Simulation summary

Ge_1 on Ir(100) by r²SCAN+rVV10 → nearest-neighbor Ir distance at the lowest-energy site 2.51 Å, zad − z_top(clean) at the lowest-energy site 1.63 Å, Bader charge in the ground-state adsorption site 0.44 e, adatom spin moment magnitude (Hirshfeld) at the preferred adsorption site 0.00 μB